Computed values

formula, space group, system, method, remark, result
Na2LiIrCl6, R3, "neutral H interstitial, 40-atom cell, from the pure elements", DFT (r2SCAN), -, defect formation energy 1.2 eV
Ti2CrIr, P4/mmm, "neutral Ir-on-Cr antisite, 32-atom cell, from the pure elements", PET-OMat-S (machine-learned potential), -, defect formation energy -2.0 eV
Mn2Fe3Pt2Ni3 (1 1 0) surface, P4mm, film thickness 3.7 Å, hybrid DFT (HSE06), not the ground state, net moment 2.2 μB/atom
D019 MoCo3, P63/mmc, "Ge substituting for Co, 1 in 18", DFT (PBEsol), -, lattice constant a 5.063 Å; lattice constant c 4.055 Å; mean distance from the doped site to its 12 nearest neighbours 2.548 Å; change in volume per atom 1.382 %
YGa6Al, P4/mmm, "neutral C interstitial, 64-atom cell, from the pure elements", hybrid DFT (HSE06), doubtful: it includes the strain energy of another functional's geometry, defect formation energy 1.9 eV
Rh5Cu, P4/mmm, -, PET-OMat-S (machine-learned potential), -, volume 14 Å³/atom
BaCa2Sn (0 0 1) surface, Cmcm, film thickness 9.0 Å, DFT (PBEsol), -, density of states within about 0.2 eV of the Fermi level 1.257 states/eV per atom
RuCo2GeSi2, P4mm, -, DFT (r2SCAN), doubtful, energy of formation -0.3 eV/atom